- BaCu$_{2}$Ni (R3m, No. 160): LDA (VWN) computed band-gap energy 0.00 eV